[r2SCAN] LuGe₂TaO₈ (I4̄), neutral point defect Va_Ge (site 2 of 2), 24-atom host supercell, chemical potentials taken from the elemental phases: E_form = 10.80 eV
[PET-OMat-S (machine-learned potential)] InAu2Sb (Pm), Cd substituting for In, 1 in 8: substitutional energy = 0.16 eV
[HSE06] Mn3Pt2Ni5 (Pmmm), (110) surface, 4.2 Å film: magnetization M = 1.84 μ_B/atom
[HISS+SOC] bismuth aluminum oxide BiAlO₃ (Pcca): theoretical bandgap = 3.87 eV
[r2SCAN] Pd6AgSb (P4/mmm), neutral Sb-on-Ag antisite, 32-atom cell: mean radial displacement of the defect's first coordination shell (positive outward) = -0.020 angstrom, largest displacement magnitude among host-lattice atoms = 0.049 angstrom
[r2SCAN] Sc2ZrCo3 (P4/mmm), Ta substituting for Sc, 1 in 8: near-Fermi-level density of states (DOS, window half-width ≈ 0.4 eV) = 0.416 states/eV per atom, spin polarisation near the Fermi level = 47.85 %, maximum site-projected spin moment = 1.310 μB
[r2SCAN+D3(BJ)-ATM] calcium hafnium oxide (R3̄): theoretical direct band gap = 5.740 eV
[LDA] γ-MoC (P-6m2), Zr substituting for Mo, 1 in 18 (remark: doubtful: it includes the strain energy of another functional's geometry): substitutional energy = 0.85 eV
[LDA] intermetallic Pd₂AuGa₂ (P4/mbm), (100) surface plane, slab thickness = 10.7 Å (remark: doubtful: it includes the strain energy of another functional's geometry): surface formation energy = 1.56 J m-2
[HSE06] potassium sodium yttrium iodide K₂NaYI₆ (R3), point defect S_I (site 2 of 2), site fraction 1/18: a = 8.446 angstrom, c lattice constant = 21.33 angstrom, average distance from the dopant site to its 4 nearest neighbors = 3.090 angstrom, relative change in volume per atom = -1.280 %
[r2SCAN] ordered InP₀.₅As₀.₂₅Sb₀.₂₅ (I4̄), point defect Se_P (site 1 of 2), site fraction 1/10 (remark: doubtful): substitutional energy = -0.16 eV
[SevenNet-0 (machine-learned potential)] YScCu₂O₂TeSe (Imm2): cell volume per atom = 17.0 A^3/atom